First-principles data

Zr2IrNi3 (R-3m)
functional: PET-OMat-S (machine-learned potential)
volume: 14.7 Å³ per atom

Cs2RbLaF6 (Fm-3m, no. 225)
functional: HSE
volume: 25.2 Å³ per atom

Hf2InTe4 (P2/m, no. 10), +1% [010] uniaxial strain
functional: r²SCAN
volume: 34.1 Å³ per atom

Pb4SSeTe2 (C2/m)
functional: AM05
volume: 30.7 Å³ per atom